{"compound": "TaFeSr2O6", "space_group": "P4/mmm, No. 123", "method": "WC", "magnetic moment [μB/atom]": 0.38}
{"compound": "LiCoF4", "space_group": "P21/c", "system": "-2% uniaxial strain along [100]", "method": "GGA-PBE", "remark": "not the ground state", "magnetic moment [μB/atom]": 0.67}
{"compound": "FePb2TeO6", "space_group": "Fm-3m, No. 225", "method": "GGA-PBEsol", "magnetic moment [μB/atom]": 0.42}
{"compound": "Pd2Co3", "space_group": "I4/mmm, No. 139", "system": "FM spin arrangement", "method": "GGA-PBE", "magnetic moment [μB/atom]": 1.19}
{"compound": "CeNiAs", "space_group": "P63/mmc", "method": "HSE03", "magnetic moment [μB/atom]": 0.34}
{"compound": "MnCo2B2O6", "space_group": "Pnnm", "method": "PBE+U", "magnetic moment [μB/atom]": 0.09}
{"compound": "Ni9Pt2Fe", "space_group": "P4/mmm, No. 123", "system": "+3% equibiaxial strain in (110), other strain components zero", "method": "GGA-PBE", "magnetic moment [μB/atom]": 0.79}
{"compound": "Na2FeO4", "space_group": "Cmcm", "method": "GGA-PBE", "magnetic moment [μB/atom]": 0.29}